* α-cristobalite SiO2(101) slab with single (Q3) silanols at a coverage of 4.9 nm⁻², C atom (in C6H16HfN2O; bonded to 2 H, N and C; one of 2 alike) of the adsorbed product of the step O-Hf(NEtMe)3* + O → O-HfO(NEtMe)2* + NEtMe (earlier: Hf(NEtMe)4 binds at O-H and loses NEtMe as HNEtMe), 0.61 nm⁻² coverage: r2SCAN ΔSCF on r2SCAN+rVV10 geometries (remark: not checked against measurements; the product may have lower forms) core-level C 1s binding-energy shift (relative to C bonded to 2 H, N and C in gaseous Hf(NEtMe)4) 0.59 eV, initial-state part of the C 1s shift (relative to C bonded to 2 H, N and C in gaseous Hf(NEtMe)4) 1.24 eV, final-state (screening) part of the C 1s shift (relative to C bonded to 2 H, N and C in gaseous Hf(NEtMe)4) -0.65 eV
* HfO2 (amorphous, 6.7 surface OH per nm²), C atom (in C7H12HfNO; bonded to 3 H and N; one of 2 alike) of the adsorbed product of the step O-Hf(C5H5)(NMe2)2* + H2O → O-Hf(C5H5)(NMe2)(OH)* + HNMe2 (earlier: HfCp(NMe2)3 binds at O-H and loses NMe2 as HNMe2), 0.84 nm⁻² coverage: PBEsol ΔSCF on r2SCAN+rVV10 geometries (remark: not checked against measurements; one small patch, and a learned potential made the glass; the product may have lower forms) core-level C 1s binding-energy shift (relative to C bonded to 3 H and N in gaseous HfCp(NMe2)3) -0.69 eV